Calculated properties

Within vdW-DF2, MgPb$_{4}$S$_{2}$Se$_{3}$ in #160 (remark: doubtful: it includes the strain energy of another functional's geometry) is found to have a formation enthalpy of -0.79 eV atom⁻¹.
Sr$_{3}$Cu$_{2}$O$_{5}$ in #71 was studied in PBEsol, where its formation enthalpy equals -2.01 eV atom⁻¹.